At the r2SCAN+D3(BJ)-ATM level, triclinic Al2SeSCl2 (P-1) shows a calculated Eg^dir of 4.180 eV.